Q: What does r2SCAN give for Co2NiIrAl4 [R-3m]?
A: The nearest neighbours (Co–Al) is 2.46 Å, the nearest neighbours (Ni–Al) is 2.48 Å and the nearest neighbours (Ir–Al) is 2.53 Å.

Task: estimate the r2SCAN result for GaNi2O4 [Fd-3m].
Answer: nearest neighbours (Ga–O) 1.87 Å and nearest neighbours (Ni–O) 1.99 Å

Task: estimate the r2SCAN+U result for NiGdO2 [C2/m].
Answer: nearest neighbours (Ni–O) 1.81 Å and nearest neighbours (Gd–O) 2.32 Å

Task: estimate the r2SCAN result for Heusler MnNi2Sb [Fm-3m].
Answer: nearest neighbours (Ni–Mn) 2.61 Å and nearest neighbours (Ni–Sb) 2.61 Å

Q: What does r2SCAN+U give for V4KO8 [C2/m]?
A: The nearest neighbours (V–O) is 1.83 Å and the nearest neighbours (K–O) is 2.91 Å.

Q: What does r2SCAN give for AlF3 [Cmcm]?
A: The nearest neighbours (Al–F) is 1.80 Å.

Task: estimate the r2SCAN result for Cu4NiGe2S7 [C2].
Answer: nearest neighbours (Ge–S) 2.22 Å, nearest neighbours (Cu–S) 2.26 Å and nearest neighbours (Ni–S) 2.26 Å

Task: estimate the r2SCAN result for ordered Hg0.5Zn0.5S [Cm].
Answer: nearest neighbours (Zn–S) 2.32 Å and nearest neighbours (Hg–S) 2.55 Å

Q: What does r2SCAN+U give for CrCaO3 [Pnma]?
A: The nearest neighbours (Cr–O) is 1.88 Å and the nearest neighbours (Ca–O) is 2.33 Å.

Task: estimate the r2SCAN result for beta-ZnP2.
Answer: nearest neighbours (P–P) 2.19 Å and nearest neighbours (Zn–P) 2.33 Å

Q: What does r2SCAN+rVV10 give for ilmenite-type SnTiO3?
A: The nearest neighbours (Ti–O) is 1.92 Å and the nearest neighbours (Sn–O) is 2.12 Å.

Q: What does r2SCAN give for quadruple perovskite Ru4Cu3CaO12?
A: The nearest neighbours (Cu–O) is 1.91 Å, the nearest neighbours (Ru–O) is 1.99 Å and the nearest neighbours (Ca–O) is 2.62 Å.

Task: estimate the r2SCAN+U result for Fe2BP3O12 [P63/m].
Answer: nearest neighbours (B–O) 1.36 Å, nearest neighbours (P–O) 1.51 Å and nearest neighbours (Fe–O) 1.93 Å

Q: What does r2SCAN+rVV10 give for NiSr [R-3m]?
A: The nearest neighbours (Ni–Ni) is 2.34 Å and the nearest neighbours (Sr–Ni) is 3.08 Å.

Task: estimate the r2SCAN result for FeLa3O7 [Cmcm].
Answer: nearest neighbours (Fe–O) 1.85 Å and nearest neighbours (La–O) 2.30 Å

Task: estimate the r2SCAN result for anti-ThCr2Si2-type BiGd2O2.
Answer: nearest neighbours (Gd–O) 2.26 Å and nearest neighbours (Gd–Bi) 3.58 Å

Task: estimate the r2SCAN+rVV10 result for IrTaS4 [Pmn21].
Answer: nearest neighbours (Ta–S) 2.33 Å and nearest neighbours (Ir–S) 2.37 Å

Q: What does r2SCAN give for double perovskite OsBa2LiO6?
A: The nearest neighbours (Os–O) is 1.89 Å, the nearest neighbours (Li–O) is 2.16 Å and the nearest neighbours (Ba–O) is 2.87 Å.

Task: estimate the r2SCAN+rVV10 result for GaSe2 [P1].
Answer: nearest neighbours (Ga–Se) 2.37 Å and nearest neighbours (Se–Se) 2.40 Å

Task: estimate the r2SCAN result for MgTe2O5 [Pbcn].
Answer: nearest neighbours (Te–O) 1.86 Å and nearest neighbours (Mg–O) 2.08 Å

Task: estimate the r2SCAN result for Ce3B2N4 [Immm].
Answer: nearest neighbours (B–N) 1.48 Å and nearest neighbours (Ce–N) 2.43 Å

Q: What does r2SCAN+U give for NASICON-type MnTi4P6O24?
A: The nearest neighbours (P–O) is 1.51 Å, the nearest neighbours (Ti–O) is 1.87 Å and the nearest neighbours (Mn–O) is 2.24 Å.

Q: What does r2SCAN+rVV10 give for Gd2GeAt2 [P-3m1]?
A: The nearest neighbours (Gd–Ge) is 2.93 Å and the nearest neighbours (Gd–At) is 3.26 Å.

Q: What does r2SCAN give for NbGaO4 [C2/m]?
A: The nearest neighbours (Nb–O) is 1.80 Å and the nearest neighbours (Ga–O) is 1.89 Å.

Task: estimate the r2SCAN+U result for low-temperature orthorhombic NiLa2O4.
Answer: nearest neighbours (Ni–O) 1.97 Å and nearest neighbours (La–O) 2.34 Å

Task: estimate the r2SCAN result for Ho3LaS6 [P21/m].
Answer: nearest neighbours (Ho–S) 2.65 Å and nearest neighbours (La–S) 2.94 Å

Task: estimate the r2SCAN+rVV10 result for PaS2I [Pmmn].
Answer: nearest neighbours (Pa–S) 2.71 Å and nearest neighbours (Pa–I) 2.91 Å

Task: estimate the r2SCAN result for Cu9Mn3La2P7 [P-6].
Answer: nearest neighbours (Cu–P) 2.32 Å, nearest neighbours (Mn–P) 2.47 Å and nearest neighbours (La–P) 3.00 Å

Q: What does r2SCAN+rVV10 give for BaCl4 [P-1]?
A: The nearest neighbours (Cl–Cl) is 2.07 Å and the nearest neighbours (Ba–Cl) is 3.08 Å.

Task: estimate the r2SCAN+U result for Cr7P6O24 [P-1].
Answer: nearest neighbours (P–O) 1.49 Å and nearest neighbours (Cr–O) 1.89 Å

Q: What does r2SCAN+rVV10 give for Ag3F4 [R-3m]?
A: The nearest neighbours (Ag–F) is 2.20 Å.

Task: estimate the r2SCAN+U+rVV10 result for W2O3I4 [P2/m].
Answer: nearest neighbours (W–O) 1.83 Å and nearest neighbours (W–I) 2.73 Å